isolated Co adatom on Ru(0001) covered with 0.25 ML of O; DFT (PBEsol) (remark: the same calculation in r2SCAN+rVV10 missed its lab check on metal adatoms; functionals disagree on its spin; the added element's arrangement is assumed); energy change on adsorbing an isolated atom on the surface (negative if bound): -4.196 eV
w-AlN with 25% of the cation sites occupied by Mg and 25% by Zr (dopants in every other c-plane only), Al24Mg12Zr12N48 cell at its equilibrium lattice parameters; HSE06 on r2SCAN+rVV10 geometries (remark: this method missed its lab check); computed band-gap energy (counting any defect levels): 2.18 eV
bilayer of GaSe-type Ga2SSe (Se-Ga-Ga-S from the bottom) on GaSe sliding from AbbA BccB to AbbA CaaC stacking, atomic planes listed from the bottom, A/B/C for anions, layers strained to share one in-plane unit cell; DFT-LDA (remark: not checked against measurements); a-axis lattice constant: 3.662 Å; change in electrostatic potential difference across the slab (vacuum above minus vacuum below): 60.6 mV; switchable 2D polarisation (half the magnitude of the change in vertical dipole per unit area): 0.268 pC/m; sliding barrier (out of AbbA CaaC stacking): 13.82 meV per unit cell; sliding barrier per area (out of AbbA CaaC stacking): 1.190 meV/Å²; sliding barrier (out of AbbA BccB stacking): 13.32 meV per unit cell
monoclinic ZrO2, Co_Zr defect, net charge +1, spin quantum number 2, approx. C1 local symmetry; r2SCAN on HSE06 geometries (remark: a lower, rearranged state exists; the ground state is unsure); spin population summed over all Co atoms: 2.38 electrons; spin population summed over all O atoms: 1.63 electrons; spin population summed over all Zr atoms: -0.01 electrons
gallium nitride GaN, Fe_Ga-Be_Ga complex, charge 0, spin 3, about C1 symmetry, nucleus: N with 3 Ga at 1.94 Å, 3.83 Å from the atom with the most spin; HSE06 hybrid DFT (remark: a state with opposed spins is lower; not HSE06's ground state); isotropic hyperfine parameter A_iso of ¹⁴N: 5.05 MHz; axial part b of the ¹⁴N hyperfine interaction (A∥ = a_iso + 2b): 6.14 MHz; ¹⁴N quadrupole coupling constant e²qQ/h: 4.55 MHz; nuclear quadrupole coupling asymmetry η: 0.01; atomic spin population (Voronoi partitioning): 0.803 electrons; Ns↑ − Ns↓ in the atom's PAW sphere: 0.021 electrons
(101) surface of α-cristobalite SiO2 with a single-silanol density of 4.9 nm⁻², etch step (*NH)2(*O)SiF + CH3F(g) → (*NH)2SiF2 + *OCH3 (CH3F breaking the Si-O back bond; NH in place of two of the site's O neighbours), 1.63 nm² surface cell; rev-vdW-DF2//r2SCAN+rVV10 (remark: not checked against measurements); product energy minus the sum of the isolated reactant energies: 0.57 eV
amorphous oxide of In and Zn in the atomic ratio 1:5, O atom (bonded to 4 Zn; 3.49 Å from the defect) at an O vacancy (charge 0; the missing O was bonded to 1 In and 3 Zn; nearest metals Zn at 1.7 Å, In at 1.8 Å, Zn at 2.1 Å, Zn at 2.2 Å and Zn at 3.2 Å); HSE06 on r2SCAN geometries (remark: such values missed their lab check; a learned potential made the glass; includes a lasting rearrangement of the glass); electric quadrupole coupling constant C_Q of the O-17 nucleus: 3.18 MHz
amorphous oxide of In and Ga in the atomic ratio 2:1, In atom (bonded to 5 O; 3.43 Å from the defect) at an O vacancy holding one H (charge -1; as H on metal; the missing O was bonded to 2 In and 1 Ga; nearest metals In at 1.9 Å, In at 2.0 Å, Ga at 2.8 Å, In at 3.4 Å and In at 3.4 Å); LAK on r2SCAN geometries (remark: such values missed their lab check, which had only other elements; a learned potential made the glass; it may ionize in a larger cell; metals trap two of the electrons, and in HSE06 such forms are almost never as stable as charge +1; includes a lasting rearrangement of the glass); ¹¹⁵In C_Q: -266 MHz
O-deficient site (V_O) with added Cl close to the a-La2O3/a-SiO2 interface, depth in a-La2O3 = 0.5 Å, relative to interface 1; HSE06 hybrid DFT (remark: one site in one model; its depth differs with its charge; this method missed its lab check); isotropic HFCC (29Si) of the atom with the largest spin population, charge state 0: -1151.7 MHz
amorphous mixed oxide of indium, gallium and zinc in the atomic proportions 1:4:1, O atom (bonded to 1 In and 2 Ga; 3.42 Å from the defect) at interstitial H (charge +1; as a hydroxyl; nearest metals Ga at 2.3 Å, Ga at 2.4 Å, Ga at 2.7 Å, Ga at 3.0 Å and Ga at 3.0 Å); LAK on r2SCAN geometries (remark: such values missed their lab check; a learned potential made the glass); electric quadrupole coupling constant C_Q of the O-17 nucleus: 5.22 MHz
the reaction Ir(C2H4)(Cp)* → Ir(C2H4)* + (Cp)* on Ir(111); rev-vdW-DF2 (remark: this method missed its lab check; an adsorbate's ring lies on the surface, and has nearly left its metal); activation barrier relative to the adsorbed reactant: 0.35 eV
hexagonal BN, O_N-Al_B complex, at the measured lattice, charge 0, spin 1/2, about Cs symmetry, nucleus: N with 3 B at 1.45 to 1.51 Å and 1 Al at 2.26 Å, 1.51 Å from the atom with the most spin; DD-PBE0 on HSE06 geometries; isotropic hyperfine parameter A_iso of ¹⁴N: 31.0 MHz; axial part b of the ¹⁴N hyperfine interaction (A∥ = a_iso + 2b): 4.46 MHz; ¹⁴N quadrupole coupling constant e²qQ/h: 0.79 MHz; atomic spin population (Voronoi partitioning): 0.089 electrons
gaseous Pt(MeCp)Me2(NH2), name: amidodimethyl(methylcyclopentadienyl)platinum; ωB97X-D3(BJ); min. Pt-C distance (centre to ligand): 2.049 Å; longest center-to-ligand Pt–C distance: 2.366 Å; d(Pt–N): 2.012 Å; C–Pt–C angle: 85 deg; C-Pt-MeCp angle: 129 degrees; θ(C–Pt–N): 89 deg
monoclinic HfO2, Y_Hf-Mg_Hf complex, most favourable atomic arrangement for each defect charge; HSE06 hybrid DFT (remark: not checked against measurements); relaxation volume ΔV_rel of the 0 charge state: 6.3 Å3
amorphous GeO2, one triplet O2 molecule, at one cell's bottleneck, in a ring of 8 Ge and 8 O atoms, centred 1.44 Å from the nearest atom of the undisturbed glass, closest contact O to O 2.57 Å; r2SCAN+rVV10 (remark: not checked against measurements; a learned potential made the glass; bonds of the glass change; the search can miss sites where the gas takes an electron or reacts; the barrier is only a lower bound for its path); energy barrier for permeation from the gas phase to the highest saddle point on the most favourable path through the glass: 1.00 eV; diffusion energy barrier ΔE_diff (top of the easiest pathway through the glass, with the lowest-energy site as zero): 1.35 eV; ZPE correction to the activation energy of permeation: 0.05 eV
Ta(110) (clean surface), adsorbed product of the step NH2* → NH* + H* (earlier: NH2 is adsorbed alone), surface coverage 0.81 nm⁻²; r2SCAN on r2SCAN+rVV10 geometries (remark: the product may have lower forms); work function Φ of the adsorbate/substrate system: 4.62 eV